According to r²SCAN, La2Au5Al3 in Ibam has a partial DOS of La 5d states at E_F per eV and La atom of 1.03, a partial DOS of La 4f states at E_F per eV and La atom of 0.095, a partial DOS of Au 5d states at E_F per eV and Au atom of 0.098 and a partial DOS of Al 3p states at E_F per eV and Al atom of 0.60. According to r2SCAN+rVV10, C5H6O3 in No. 19 has an occupation n_2p per C atom of 2.6, a DOS-weighted average of E − E_VBM over occupied C 2p states of -4.37 eV, an occupation n_1s per H atom of 0.7, a DOS-weighted average of E − E_VBM over occupied H 1s states of -4.07 eV, an occupation n_2p per O atom of 4.5 and a DOS-weighted average of E − E_VBM over occupied O 2p states of -3.20 eV.